Simulation summary

We ran r2SCAN+rVV10 on strontium magnesium bismuth antimonide (Sr₂Mg₄Bi₃Sb) in Amm2 (remark: doubtful) and found that its CBM effective mass is 0.29 m_0.
We ran DFT-LDA on RbCa₂O₆At in R3̄ and found that its CBM effective mass is 0.68 m_0.
When half-Heusler TiCoSb (+1.5% biaxial strain in the (001) plane) is calculated with DFT (PBEsol) (remark: doubtful), the CBM effective mass is 2.20 m_0.
When CaCdH2O2F2 in Pm is calculated with DFT (PBEsol), the CBM effective mass is 0.48 m_0.
We ran DFT-LDA on SnGe₃SeS₂Te in Pm and found that its CBM effective mass is 1.39 m_0.
When MgCdGe2As4 in I-4 is calculated with SCAN, the CBM effective mass is 0.05 m_0.
When sodium lithium antimonide (Na₂LiSb) in F4̄3m is calculated with DFT (PBEsol), the CBM effective mass is 0.26 m_0.
We ran r2SCAN meta-GGA on lanthanum yttrium lutetium oxide (LaY₂LuO₆) in P3m1 (remark: doubtful) and found that its CBM effective mass is 1.74 m_0.